## YAgSTe (Pmm2), +2% biaxial strain in the (001) plane, other dimensions held
PET-OMat-S+D3(BJ) (machine-learned potential) results
energy relative to the unstrained cell: 6.842 meV/atom
mean in-plane stress, positive in tension: 2.156 GPa

## ordered In₀.₅Ga₀.₅P₀.₇₅Sb₀.₂₅ (#38), [001], [010] shear strain component = +4.5%
PET-OMat-S (machine-learned potential) results
energy relative to the unstrained cell: 6.511 meV/atom
shear stress: 1.812 GPa

## WS₂ (#194), -1.5% biaxial strain parallel to (0001)
PET-MAD-S 1.6+D3(BJ) (machine-learned potential) results
energy relative to the unstrained cell: 8.376 meV/atom
mean in-plane stress, positive in tension: -5.042 GPa

## ordered Cs₀.₇₅Rb₀.₂₅Cl₀.₂₅I₀.₇₅ (#166), +1% biaxial strain parallel to (101̄0)
MACE-MPA-0 (machine-learned potential) results
energy relative to the unstrained cell: 0.530 meV/atom
mean in-plane stress, positive in tension: 0.182 GPa